Computed values

HSE06 run on B₃PAsSb [Cm], +0.8% uniaxial strain along [100] finished: calculated Eg = 1.26 eV
PBEsol run on MgTiPdIn [P4mm] finished: bulk modulus = 82 GPa
SOGGA run on NaPH₂ [Imm2] (remark: without LO-TO splitting) finished: highest Γ-point phonon frequency = 2247 cm⁻¹
HSE06 run on KSe8 [I-4m2] finished: mean density of states in a window of roughly ±0.4 eV centred on EF = 0.373 states/eV per atom, ω_max(Γ) of the simulation cell = 320.0 cm⁻¹
BLYP run on Ti₄GaC₂P [P-6m2] finished: cell volume per atom = 13.8 Å^3/atom
sX-LDA run on ordered Ca₀.₂Ba₀.₈Se₀.₆S₀.₄ [Cm], on the lattice of CaPb4Se3S2 finished: calculated Eg = 2.08 eV
EAM (force field) run on MgZr₂Au₃ [P4/mmm] (remark: doubtful: it relaxed to a cell whose proportions differ from the given one's by over 8%) finished: cell volume per atom = 20.6 Å^3/atom
r2SCAN run on Pd₂CuSn [I4/mmm], -4.5% biaxial strain in the (010) plane finished: cell volume per atom = 15.1 Å^3/atom
HSE06 run on CdSiPAs [I212121], on the lattice of MgSiPAs finished: calculated lowest direct band-gap energy E_dir = 1.719 eV
MACE-MPA-0 (machine-learned potential) run on ZrNbTiN3 [P6322] (remark: without LO-TO splitting) finished: highest Γ-point phonon frequency = 480 cm⁻¹
LDA run on Ta3NbCo4Ge4 [P-43m] finished: Hill shear modulus = 114.2 GPa, VRH Young's modulus = 291.4 GPa, ω_max(Γ) of the simulation cell = 324.4 cm⁻¹, enthalpy of mixing ΔH_mix from the F-43m end members NbCoGe and TaCoGe = -0.298 meV atom⁻¹, VRH Poisson's ratio = 0.276, polycrystalline P-wave velocity = 5.795 km/s
PBEsol run on KLiCdS₂ [I-4m2] finished: cell volume per atom = 22.5 Å^3/atom